{"compound": "the reaction Ir(acac)(CO)2* + H* → Ir(CO)2* + Hacac* on Ir(211) precovered with 5.5 H per nm²", "system": "1.82 nm² cell, Hacac: acetylacetone (enol), acac: acetylacetonate", "method": "harmonic transition-state theory on rev-vdW-DF2", "remark": "this method missed its lab check on clean surfaces' barriers; an adsorbed state may be short-lived; the barrier may be too low, as DFT didn't follow the whole path; DFT didn't follow the whole path; may be too fast, as any rise to the separated fragments isn't counted", "log10 k_fwd (s⁻¹ per site, unit coverages) at 200 °C": 1.5, "log10 k_fwd (s⁻¹ per site, unit coverages) at 300 °C": 3.6, "log10 k_fwd (s⁻¹ per site, unit coverages) at 400 °C": 5.1}
{"compound": "RP-phase Sr₅Ti₄O₁₃ with 2 Ca_Sr per 2 f.u.", "system": "lowest arrangement found, stress-free, space group Cc, the ideal Ruddlesden-Popper cell's axes a ≤ b, single domain at 0 K and fixed strain", "method": "DFT-PBEsol", "remark": "the same calculation in r2SCAN+rVV10 missed its lab check; the cell is polar, so this may be a frozen ferroelectric's response", "ε_r along b between E = −1 and +1 MV/cm": 154, "field-induced polarization at 1 MV/cm along the b axis, for the stiffer field polarity [μC/cm²]": 12.74, "b-axis energy storage density (ESD) at 1 MV/cm in the stiffer sense [J/cm³]": 4.45, "field-induced polarization at 1 MV/cm along b in the softer sense [μC/cm²]": 14.42, "b-axis energy storage density (ESD) at 1 MV/cm in the softer sense [J/cm³]": 5.10}
{"compound": "cubic boron nitride", "system": "complex of N-site O and N-site S (O_N–S_N), global-minimum configuration found for each charge state", "method": "DFT-HSE06", "remark": "the pair may not be bound; not checked against measurements", "(2+/0) defect level above the top of the valence band [eV]": 4.39, "pressure coefficient of the (+2/0) charge transition level with respect to the valence band edge [meV/GPa]": 9, "pressure coefficient of the (+2/0) transition level relative to the conduction band, as depth below the CBM [meV/GPa]": -5}
{"compound": "MgO", "space_group": "Fm-3m", "system": "Sc on Mg's site next to Sc on Mg's site, charge 0, spin 1, about D2h symmetry, nucleus: O with 5 Mg at 2.07 to 2.12 Å and 1 Sc at 2.25 Å, 2.25 Å from the atom with the most spin, mean of 4 alike", "method": "DD-PBE0 on HSE06 geometries", "¹⁷O Fermi contact term [MHz]": 0.19, "anisotropic ¹⁷O hyperfine coupling constant b (A∥ = a + 2b) [MHz]": -0.53, "site spin magnetisation (Voronoi-cell integration) [electrons]": 0.018}
{"compound": "acetic acid adsorbed on GaN(10-10), with one NH2 on each top Ga and one H on each top N", "system": "coverage 1.01 per nm², reacted: split into C2H3O2 (unbound) and H (on N), 1 O-H bond opened", "method": "HSE06-D3//r²SCAN+rVV10", "remark": "not checked against measurements; other products may be lower", "reaction energy for chemisorption from the gas, with reaction at the surface (negative = exothermic) [eV]": -1.25}
{"compound": "gaseous AlH2(OMe)", "system": "name: dihydrido(methoxo)aluminium", "method": "binary-encounter-Bethe (BEB) theory on G0W0 levels//ωB97X-D3(BJ)", "remark": "this method missed its lab check", "σ_max (total electron-impact ionization) [Å²]": 8.49}
{"compound": "diamond cubic Si", "space_group": "Fd-3m", "system": "As on Si's site next to interstitial Si, net spin 1 μB at charge +2 and 0 μB at charge +1, in a metastable form at charge +1", "method": "DD-r²SCAN", "remark": "one charge is never the lowest (negative U); it has rearranged away from the named sites; the pair isn't bound at some charges", "mass-weighted atomic displacement between the relaxed +2 and +1 charge states [amu^½ Å]": 2.72, "largest single-atom relaxation between charge states +2 and +1 [Å]": 0.48}
{"compound": "the gas-phase reaction Ti(OMe)3(OEt) → Ti(OMe)3 + OEt", "method": "a collision-limit estimate on CCSD(T)//PBE0-D3(BJ)", "remark": "not checked against measurements", "log10 k_∞ (s⁻¹), upper bound, 200 °C": -24.0, "log10 k_∞ (s⁻¹), upper bound, 300 °C": -16.2, "log10 k_∞ (s⁻¹), upper bound, 400 °C": -10.7}